First-principles data

compound & space group & system & functional & remark & heat of formation [eV per atom] & measured \\
\hline
InGa2Al3N6 & Cm & - & DFT-PBEsol & - & -1.0 & - \\
Zr5CN4 & C2/m & - & WC & doubtful: it includes the strain energy of another functional's geometry & -2.0 & - \\
NbSTe & R3m & two-dimensional crystal, number of layers: 1 & DFT-PBEsol & doubtful: it includes the strain energy of another functional's geometry & -0.7 & - \\
GaAl2P2As & P3m1 & - & DFT-PBEsol & - & -0.5 & - \\
eta-AuSn4 & Ccce & - & PET-OMAD-S (machine-learned potential) & - & -0.1 & AuSn4 (η, PtSn4 type, Aea2): formation enthalpy -39.5 kJ/mol \\
GeWO5 & Pmc2_1 & - & DFT-PBE & - & -1.8 & - \\
Fe3MnPtNi & P4mm & - & SevenNet-0 (machine-learned potential) & - & 0.0 & - \\
YB6 & Pm-3m & - & DFT-r2SCAN & - & -0.5 & - \\